Simulation summary

Ca2GeF8 (#12), on the lattice of Sr2GeF8 by G0W0+BSE → binding energy of the lowest zero-momentum exciton 2.393 eV, first bright exciton energy EX 7.415 eV, refractive index n at 589 nm with electron-hole interaction 1.454
Ti2Al3Ru3 (R-3m) by DFT-r2SCAN → heat of formation -0.4 eV atom⁻¹